crystal & symmetry & case & functional & average DOS within approximately ±0.4 eV of the Fermi level [states/eV per atom] \\
\hline
TiVS4 & P-3m1, trigonal & neutral vanadium vacancy, (0001)-oriented, in-plane biaxial strain of -2.4%, supercell size 24 atoms & PBE+D3(BJ) & 0.426 \\